Simulation summary

[RPBE] La2Pd3Sn5 (space group Ibam), (101) surface: hydrogen adsorption energy calculated with the RPBE functional = 0.17 eV
[RPBE] tetragonal As2 Ni4 Zr1(211) slab (space group P4_2/mnm): hydrogen adsorption energy calculated with the RPBE functional = -0.52 eV, nitrogen adsorption energy calculated with the RPBE functional = -0.22 eV, RPBE adsorption energy of H relative to that of N = -0.30 eV
[RPBE] Zr3Ru5Si2 (space group P4/mbm), (311) surface: hydrogen adsorption energy calculated with the RPBE functional = -0.921 eV
[RPBE] monoclinic ordered AgAlTe0.5Se1.5(101) slab (space group C2) (remark: relaxed again to a volume 8% larger than its try's): hydrogen adsorption energy calculated with the RPBE functional = 0.22 eV